Relaxed structures from a DFT study of SiH4 adsorbed on Si-terminated MnP-type RhSi(011) (axes b < a < c) precovered with 15.2 Si per nm²

They can include metastable forms and reference structures, such as a clean host or a free molecule. Learned potentials proposed many of the starting structures, and made any amorphous part.

A slab (H4Rh48Si73), relaxed in rev-vdW-DF2 with the first 48 atoms held:
125
Lattice="13.2151 0 0 -5.5688 11.9845 0 0 0 27.5" pbc="T T F"
Si 12.645 1.027 6
Si 5.431 1.414 6
Si 7.949 4.023 6
Si 0.735 4.41 6
Si 3.253 7.019 6
Si 9.255 7.406 6
Si -1.443 10.016 6
Si 4.559 10.403 6
Rh 10.353 0.718 6.726
Rh 1.421 2.201 6.726
Rh 5.657 3.714 6.726
Rh 9.94 5.197 6.726
Rh 0.961 6.71 6.726
Rh 5.244 8.194 6.726
Rh -3.735 9.707 6.726
Rh 0.548 11.19 6.726
Rh 3.475 0.243 6.992
Rh 7.711 1.756 6.992
Rh -1.221 3.239 6.992
Rh 3.015 4.752 6.992
Rh 7.298 6.235 6.992
Rh -1.681 7.748 6.992
Rh 2.602 9.231 6.992
Rh 6.838 10.744 6.992
Si 3.701 2.543 7.718
Si 9.702 2.93 7.718
Si -0.995 5.539 7.718
Si 5.006 5.926 7.718
Si 7.524 8.535 7.718
Si 0.31 8.922 7.718
Si 2.828 11.531 7.718
Si -4.386 11.918 7.718
Si 0.161 2.173 8.795
Si 6.162 2.559 8.795
Si 8.68 5.169 8.795
Si 1.466 5.556 8.795
Si 3.984 8.165 8.795
Si -3.23 8.552 8.795
Si -0.712 11.161 8.795
Si 5.289 11.548 8.795
Rh 6.848 0.35 9.521
Rh 11.084 1.863 9.521
Rh 2.152 3.346 9.521
Rh 6.388 4.859 9.521
Rh -2.544 6.343 9.521
Rh 1.692 7.856 9.521
Rh 5.975 9.339 9.521
Rh -3.004 10.852 9.521
Rh 4.226 1.406 9.837
Rh 8.442 2.916 9.812
Rh -0.474 4.399 9.777
Rh 3.762 5.918 9.776
Rh 8.054 7.404 9.797
Rh -0.946 8.916 9.808
Rh 3.363 10.408 9.782
Rh 7.583 11.919 9.792
Si 1.049 10.099 10.438
Si 9.094 0.725 10.511
Si 1.948 1.068 10.523
Si 4.433 3.711 10.497
Si 10.458 4.077 10.477
Si -0.289 6.696 10.527
Si 5.762 7.071 10.487
Si 8.246 9.722 10.467
Si 2.214 6.721 11.545
Si 5.644 0.406 11.62
Si 11.651 0.757 11.579
Si 0.948 3.381 11.576
Si 6.931 3.74 11.631
Si 9.442 6.356 11.602
Si 4.788 9.356 11.599
Si -2.454 9.795 11.647
Rh 2.449 9.029 12.158
Rh -1.35 3.102 12.324
Rh 2.944 4.58 12.315
Rh 7.105 6.064 12.343
Rh 6.783 10.527 12.335
Rh -1.752 7.542 12.398
Rh 8.804 8.518 12.45
Rh 3.309 0.1 12.547
Rh 7.647 1.567 12.541
Rh 9.191 4.067 12.536
Rh -0.179 10.059 12.543
Rh 4.111 11.523 12.516
Rh 0.658 1.115 12.587
Rh 4.949 2.576 12.612
Rh 0.297 5.574 12.613
Rh 4.479 7.122 12.571
Si 1.837 11.199 13.244
Si 10.031 1.819 13.301
Si 2.647 2.371 13.341
Si 5.227 4.893 13.34
Si -2.09 5.348 13.256
Si 0.615 7.872 13.311
Si 6.534 8.271 13.328
Si -4.239 10.832 13.326
Si 3.096 8.235 14.283
Si -0.763 1.943 14.445
Si 6.259 1.383 14.523
Si 1.795 4.528 14.483
Si -0.751 11.395 14.509
Si -0.526 4.233 14.738
Si 7.094 6.142 14.774
Si -2.086 7.641 14.83
Si 6.7 10.407 14.791
Si 8.985 4.792 14.881
Si 3.505 6.046 14.862
Si 9.083 8.68 14.919
Si 2.67 0.352 14.963
Si 8.389 2.521 14.957
Si 4.677 11.491 14.953
Si 4.753 2.984 15.185
Si -0.238 9.117 15.171
Si 2.717 10.315 15.295
Si 10.482 1.625 15.855
Si 2.517 2.588 15.877
Si -2.201 5.501 15.889
Si 6.928 8.242 15.908
Si -4.418 10.783 15.917
Si 5.346 5.099 16.002
H -0.09 1.279 17.855
H 6.075 11.339 18.089
Si 12.449 0.371 18.828
H 11.55 1.167 19.712
H -5.303 11.662 19.653

A slab (H4Rh48Si73), relaxed in rev-vdW-DF2 with the first 48 atoms held:
125
Lattice="13.2151 0 0 -5.5688 11.9845 0 0 0 27.5" pbc="T T F"
Si 12.645 1.027 6
Si 5.431 1.414 6
Si 7.949 4.023 6
Si 0.735 4.41 6
Si 3.253 7.019 6
Si 9.255 7.406 6
Si -1.443 10.016 6
Si 4.559 10.403 6
Rh 10.353 0.718 6.726
Rh 1.421 2.201 6.726
Rh 5.657 3.714 6.726
Rh 9.94 5.197 6.726
Rh 0.961 6.71 6.726
Rh 5.244 8.194 6.726
Rh -3.735 9.707 6.726
Rh 0.548 11.19 6.726
Rh 3.475 0.243 6.992
Rh 7.711 1.756 6.992
Rh -1.221 3.239 6.992
Rh 3.015 4.752 6.992
Rh 7.298 6.235 6.992
Rh -1.681 7.748 6.992
Rh 2.602 9.231 6.992
Rh 6.838 10.744 6.992
Si 3.701 2.543 7.718
Si 9.702 2.93 7.718
Si -0.995 5.539 7.718
Si 5.006 5.926 7.718
Si 7.524 8.535 7.718
Si 0.31 8.922 7.718
Si 2.828 11.531 7.718
Si -4.386 11.918 7.718
Si 0.161 2.173 8.795
Si 6.162 2.559 8.795
Si 8.68 5.169 8.795
Si 1.466 5.556 8.795
Si 3.984 8.165 8.795
Si -3.23 8.552 8.795
Si -0.712 11.161 8.795
Si 5.289 11.548 8.795
Rh 6.848 0.35 9.521
Rh 11.084 1.863 9.521
Rh 2.152 3.346 9.521
Rh 6.388 4.859 9.521
Rh -2.544 6.343 9.521
Rh 1.692 7.856 9.521
Rh 5.975 9.339 9.521
Rh -3.004 10.852 9.521
Rh 4.227 1.406 9.837
Rh 8.442 2.916 9.813
Rh -0.474 4.399 9.777
Rh 3.762 5.917 9.775
Rh 8.054 7.404 9.797
Rh -0.945 8.916 9.809
Rh 3.364 10.409 9.779
Rh 7.583 11.919 9.792
Si 1.048 10.101 10.437
Si 9.092 0.725 10.511
Si 1.948 1.069 10.522
Si 4.433 3.711 10.498
Si 10.459 4.077 10.478
Si -0.289 6.695 10.528
Si 5.762 7.07 10.487
Si 8.247 9.722 10.468
Si 2.214 6.72 11.544
Si 5.649 0.407 11.623
Si 11.652 0.758 11.579
Si 0.948 3.382 11.576
Si 6.933 3.738 11.631
Si 9.443 6.356 11.602
Si 4.788 9.355 11.598
Si -2.453 9.796 11.649
Rh 2.449 9.03 12.146
Rh -1.35 3.102 12.326
Rh 2.945 4.581 12.315
Rh 7.107 6.064 12.339
Rh 6.783 10.526 12.333
Rh -1.752 7.544 12.399
Rh 3.309 0.101 12.547
Rh 7.649 1.566 12.547
Rh 9.192 4.066 12.537
Rh 8.805 8.52 12.452
Rh -0.178 10.06 12.544
Rh 4.112 11.521 12.512
Rh 0.658 1.115 12.587
Rh 4.95 2.577 12.614
Rh 0.297 5.575 12.615
Rh 4.478 7.123 12.571
Si 10.033 1.815 13.307
Si 2.647 2.372 13.34
Si 5.231 4.892 13.337
Si -2.092 5.349 13.256
Si 0.616 7.874 13.312
Si 6.534 8.268 13.327
Si -4.242 10.833 13.327
Si 1.843 11.194 13.251
Si 3.074 8.239 14.278
Si -0.762 1.939 14.445
Si 6.26 1.386 14.528
Si 1.794 4.525 14.482
Si -0.754 11.401 14.508
Si -0.53 4.231 14.734
Si 3.507 6.046 14.839
Si 7.095 6.138 14.771
Si -2.081 7.649 14.832
Si 6.689 10.4 14.788
Si 8.987 4.788 14.883
Si 9.087 8.692 14.925
Si 2.663 0.354 14.961
Si 8.397 2.514 14.972
Si 4.66 11.475 14.953
Si 4.752 2.986 15.188
Si -0.231 9.128 15.174
Si 2.692 10.307 15.317
Si 10.493 1.604 15.864
Si 2.513 2.589 15.877
Si -2.2 5.505 15.887
Si 6.932 8.237 15.905
Si -4.435 10.795 15.922
Si 5.34 5.106 15.998
H 0.702 6.605 16.909
H 2.527 8.01 17.693
Si 1.641 6.86 18.042
H 2.47 5.642 18.276
H 0.855 7.185 19.266

A slab (H4Rh48Si73), relaxed in rev-vdW-DF2 with the first 48 atoms held:
125
Lattice="13.2151 0 0 -5.5688 11.9845 0 0 0 27.5" pbc="T T F"
Si 12.645 1.027 6
Si 5.431 1.414 6
Si 7.949 4.023 6
Si 0.735 4.41 6
Si 3.253 7.019 6
Si 9.255 7.406 6
Si -1.443 10.016 6
Si 4.559 10.403 6
Rh 10.353 0.718 6.726
Rh 1.421 2.201 6.726
Rh 5.657 3.714 6.726
Rh 9.94 5.197 6.726
Rh 0.961 6.71 6.726
Rh 5.244 8.194 6.726
Rh -3.735 9.707 6.726
Rh 0.548 11.19 6.726
Rh 3.475 0.243 6.992
Rh 7.711 1.756 6.992
Rh -1.221 3.239 6.992
Rh 3.015 4.752 6.992
Rh 7.298 6.235 6.992
Rh -1.681 7.748 6.992
Rh 2.602 9.231 6.992
Rh 6.838 10.744 6.992
Si 3.701 2.543 7.718
Si 9.702 2.93 7.718
Si -0.995 5.539 7.718
Si 5.006 5.926 7.718
Si 7.524 8.535 7.718
Si 0.31 8.922 7.718
Si 2.828 11.531 7.718
Si -4.386 11.918 7.718
Si 0.161 2.173 8.795
Si 6.162 2.559 8.795
Si 8.68 5.169 8.795
Si 1.466 5.556 8.795
Si 3.984 8.165 8.795
Si -3.23 8.552 8.795
Si -0.712 11.161 8.795
Si 5.289 11.548 8.795
Rh 6.848 0.35 9.521
Rh 11.084 1.863 9.521
Rh 2.152 3.346 9.521
Rh 6.388 4.859 9.521
Rh -2.544 6.343 9.521
Rh 1.692 7.856 9.521
Rh 5.975 9.339 9.521
Rh -3.004 10.852 9.521
Rh 4.226 1.406 9.837
Rh 8.442 2.916 9.813
Rh -0.474 4.399 9.776
Rh 3.762 5.917 9.776
Rh 8.054 7.404 9.797
Rh -0.945 8.916 9.808
Rh 3.364 10.408 9.78
Rh 7.584 11.919 9.793
Si 1.049 10.1 10.437
Si 9.093 0.725 10.509
Si 1.948 1.068 10.522
Si 4.433 3.711 10.498
Si 10.459 4.077 10.478
Si -0.289 6.695 10.526
Si 5.762 7.071 10.486
Si 8.246 9.722 10.468
Si 2.215 6.719 11.545
Si 5.647 0.408 11.621
Si 11.652 0.756 11.579
Si 0.948 3.381 11.575
Si 6.932 3.738 11.632
Si 9.442 6.355 11.603
Si 4.788 9.354 11.599
Si -2.453 9.796 11.648
Rh 2.449 9.028 12.151
Rh -1.351 3.1 12.324
Rh 2.944 4.579 12.314
Rh 7.106 6.062 12.339
Rh 6.783 10.525 12.336
Rh -1.752 7.542 12.396
Rh 3.31 0.101 12.548
Rh 7.649 1.568 12.545
Rh 9.193 4.066 12.538
Rh 8.807 8.52 12.451
Rh -0.179 10.058 12.543
Rh 4.111 11.522 12.51
Rh 0.658 1.115 12.587
Rh 4.95 2.577 12.615
Rh 0.297 5.573 12.612
Rh 4.479 7.122 12.573
Si 1.838 11.2 13.238
Si 10.034 1.815 13.307
Si 2.648 2.371 13.341
Si 5.226 4.894 13.342
Si -2.09 5.348 13.256
Si 0.614 7.872 13.307
Si 6.536 8.266 13.326
Si -4.241 10.834 13.329
Si 3.089 8.237 14.28
Si -0.76 1.943 14.445
Si 6.263 1.385 14.528
Si 1.797 4.53 14.482
Si -0.75 11.397 14.51
Si -0.525 4.234 14.736
Si 7.099 6.132 14.77
Si -2.074 7.648 14.829
Si 6.694 10.391 14.794
Si 8.991 4.784 14.886
Si 3.506 6.051 14.865
Si 9.099 8.694 14.92
Si 4.67 11.475 14.944
Si 2.668 0.352 14.963
Si 8.4 2.51 14.975
Si 4.754 2.984 15.188
Si -0.223 9.122 15.176
Si 2.7 10.313 15.291
Si 10.498 1.6 15.866
Si 2.515 2.588 15.875
Si -2.197 5.506 15.886
Si 6.956 8.229 15.904
Si -4.429 10.793 15.925
Si 5.346 5.101 16.004
H 3.838 8.469 17.48
H 5.154 10.438 18.058
Si 4.406 9.271 18.606
H 5.32 8.412 19.41
H 3.287 9.761 19.463

A slab (H4Rh48Si73), relaxed in rev-vdW-DF2 with the first 48 atoms held:
125
Lattice="13.2151 0 0 -5.5688 11.9845 0 0 0 27.5" pbc="T T F"
Si 12.645 1.027 6
Si 5.431 1.414 6
Si 7.949 4.023 6
Si 0.735 4.41 6
Si 3.253 7.019 6
Si 9.255 7.406 6
Si -1.443 10.016 6
Si 4.559 10.403 6
Rh 10.353 0.718 6.726
Rh 1.421 2.201 6.726
Rh 5.657 3.714 6.726
Rh 9.94 5.197 6.726
Rh 0.961 6.71 6.726
Rh 5.244 8.194 6.726
Rh -3.735 9.707 6.726
Rh 0.548 11.19 6.726
Rh 3.475 0.243 6.992
Rh 7.711 1.756 6.992
Rh -1.221 3.239 6.992
Rh 3.015 4.752 6.992
Rh 7.298 6.235 6.992
Rh -1.681 7.748 6.992
Rh 2.602 9.231 6.992
Rh 6.838 10.744 6.992
Si 3.701 2.543 7.718
Si 9.702 2.93 7.718
Si -0.995 5.539 7.718
Si 5.006 5.926 7.718
Si 7.524 8.535 7.718
Si 0.31 8.922 7.718
Si 2.828 11.531 7.718
Si -4.386 11.918 7.718
Si 0.161 2.173 8.795
Si 6.162 2.559 8.795
Si 8.68 5.169 8.795
Si 1.466 5.556 8.795
Si 3.984 8.165 8.795
Si -3.23 8.552 8.795
Si -0.712 11.161 8.795
Si 5.289 11.548 8.795
Rh 6.848 0.35 9.521
Rh 11.084 1.863 9.521
Rh 2.152 3.346 9.521
Rh 6.388 4.859 9.521
Rh -2.544 6.343 9.521
Rh 1.692 7.856 9.521
Rh 5.975 9.339 9.521
Rh -3.004 10.852 9.521
Rh 4.226 1.406 9.837
Rh 8.442 2.916 9.813
Rh -0.475 4.399 9.777
Rh 3.762 5.918 9.774
Rh 8.054 7.404 9.798
Rh -0.946 8.916 9.809
Rh 3.364 10.408 9.779
Rh 7.583 11.919 9.792
Si 1.048 10.101 10.438
Si 9.092 0.725 10.511
Si 1.948 1.068 10.522
Si 4.435 3.711 10.496
Si 10.458 4.077 10.478
Si -0.289 6.696 10.528
Si 5.763 7.07 10.487
Si 8.247 9.722 10.469
Si 2.215 6.72 11.544
Si 5.648 0.407 11.622
Si 11.651 0.757 11.579
Si 0.945 3.381 11.575
Si 6.932 3.739 11.632
Si 9.442 6.357 11.603
Si 4.788 9.355 11.598
Si -2.454 9.796 11.649
Rh 2.449 9.03 12.148
Rh -1.351 3.102 12.326
Rh 2.944 4.577 12.307
Rh 7.106 6.063 12.343
Rh 6.782 10.526 12.334
Rh -1.752 7.543 12.399
Rh 3.309 0.101 12.548
Rh 7.649 1.567 12.546
Rh 9.191 4.067 12.538
Rh 8.805 8.52 12.453
Rh -0.179 10.059 12.544
Rh 4.111 11.522 12.513
Rh 0.658 1.114 12.587
Rh 4.949 2.577 12.614
Rh 0.297 5.574 12.615
Rh 4.478 7.123 12.57
Si 1.84 11.196 13.248
Si 10.032 1.816 13.307
Si 2.647 2.372 13.339
Si 5.226 4.894 13.338
Si -2.092 5.349 13.256
Si 0.617 7.872 13.311
Si 6.533 8.269 13.328
Si -4.242 10.833 13.328
Si 3.078 8.237 14.279
Si -0.762 1.94 14.446
Si 6.26 1.387 14.528
Si 1.795 4.528 14.475
Si -0.754 11.402 14.508
Si -0.53 4.231 14.734
Si 3.505 6.048 14.847
Si 7.093 6.139 14.775
Si -2.085 7.648 14.833
Si 6.691 10.402 14.789
Si 8.985 4.79 14.884
Si 9.085 8.691 14.927
Si 2.663 0.355 14.962
Si 8.396 2.516 14.971
Si 4.664 11.479 14.953
Si 4.751 2.987 15.187
Si -0.237 9.128 15.169
Si 2.698 10.31 15.309
Si 10.493 1.608 15.864
Si 2.511 2.593 15.874
Si -2.201 5.504 15.888
Si 6.929 8.239 15.907
Si -4.434 10.795 15.923
Si 5.338 5.105 16.003
H 0.922 6.362 16.867
H 2.399 8.114 17.687
Si 1.315 7.16 18.068
H 0.129 7.916 18.563
H 1.813 6.239 19.129

A slab (H4Rh48Si73), relaxed in rev-vdW-DF2 with the first 48 atoms held:
125
Lattice="13.2151 0 0 -5.5688 11.9845 0 0 0 27.5" pbc="T T F"
Si 12.645 1.027 6
Si 5.431 1.414 6
Si 7.949 4.023 6
Si 0.735 4.41 6
Si 3.253 7.019 6
Si 9.255 7.406 6
Si -1.443 10.016 6
Si 4.559 10.403 6
Rh 10.353 0.718 6.726
Rh 1.421 2.201 6.726
Rh 5.657 3.714 6.726
Rh 9.94 5.197 6.726
Rh 0.961 6.71 6.726
Rh 5.244 8.194 6.726
Rh -3.735 9.707 6.726
Rh 0.548 11.19 6.726
Rh 3.475 0.243 6.992
Rh 7.711 1.756 6.992
Rh -1.221 3.239 6.992
Rh 3.015 4.752 6.992
Rh 7.298 6.235 6.992
Rh -1.681 7.748 6.992
Rh 2.602 9.231 6.992
Rh 6.838 10.744 6.992
Si 3.701 2.543 7.718
Si 9.702 2.93 7.718
Si -0.995 5.539 7.718
Si 5.006 5.926 7.718
Si 7.524 8.535 7.718
Si 0.31 8.922 7.718
Si 2.828 11.531 7.718
Si -4.386 11.918 7.718
Si 0.161 2.173 8.795
Si 6.162 2.559 8.795
Si 8.68 5.169 8.795
Si 1.466 5.556 8.795
Si 3.984 8.165 8.795
Si -3.23 8.552 8.795
Si -0.712 11.161 8.795
Si 5.289 11.548 8.795
Rh 6.848 0.35 9.521
Rh 11.084 1.863 9.521
Rh 2.152 3.346 9.521
Rh 6.388 4.859 9.521
Rh -2.544 6.343 9.521
Rh 1.692 7.856 9.521
Rh 5.975 9.339 9.521
Rh -3.004 10.852 9.521
Rh 4.226 1.406 9.837
Rh 8.442 2.916 9.813
Rh -0.474 4.399 9.776
Rh 3.762 5.917 9.776
Rh 8.054 7.404 9.797
Rh -0.945 8.916 9.808
Rh 3.364 10.409 9.78
Rh 7.583 11.919 9.793
Si 1.049 10.1 10.437
Si 9.093 0.725 10.509
Si 1.948 1.068 10.522
Si 4.433 3.711 10.498
Si 10.459 4.077 10.478
Si -0.289 6.695 10.526
Si 5.762 7.071 10.487
Si 8.246 9.722 10.468
Si 2.215 6.719 11.544
Si 5.647 0.408 11.621
Si 11.652 0.756 11.579
Si 0.948 3.381 11.576
Si 6.932 3.738 11.632
Si 9.442 6.355 11.603
Si 4.788 9.354 11.6
Si -2.453 9.796 11.648
Rh 2.449 9.028 12.15
Rh -1.351 3.1 12.324
Rh 2.944 4.579 12.314
Rh 7.106 6.062 12.339
Rh 6.784 10.525 12.336
Rh -1.751 7.543 12.396
Rh 3.31 0.101 12.548
Rh 7.649 1.567 12.545
Rh 9.193 4.066 12.538
Rh 8.807 8.52 12.451
Rh -0.179 10.058 12.543
Rh 4.111 11.522 12.51
Rh 0.658 1.115 12.587
Rh 4.95 2.577 12.615
Rh 0.297 5.573 12.612
Rh 4.479 7.122 12.573
Si 1.839 11.199 13.238
Si 10.034 1.815 13.307
Si 2.648 2.371 13.341
Si 5.226 4.894 13.341
Si -2.09 5.348 13.256
Si 0.614 7.872 13.307
Si 6.536 8.266 13.326
Si -4.242 10.835 13.329
Si 3.086 8.237 14.279
Si -0.761 1.942 14.445
Si 6.263 1.385 14.528
Si 1.797 4.529 14.483
Si -0.75 11.398 14.51
Si -0.525 4.233 14.737
Si 7.098 6.132 14.771
Si -2.074 7.649 14.829
Si 6.694 10.391 14.794
Si 8.991 4.784 14.886
Si 3.506 6.05 14.864
Si 9.099 8.695 14.92
Si 4.67 11.474 14.944
Si 2.668 0.352 14.963
Si 8.401 2.51 14.976
Si 4.754 2.984 15.188
Si -0.222 9.123 15.176
Si 2.699 10.312 15.293
Si 10.498 1.599 15.866
Si 2.515 2.588 15.875
Si -2.197 5.506 15.886
Si 6.956 8.229 15.904
Si -4.43 10.793 15.925
Si 5.346 5.101 16.003
H 3.821 8.423 17.466
H 5.111 10.398 18.08
Si 4.374 9.214 18.608
H 5.295 8.354 19.403
H 3.245 9.677 19.467
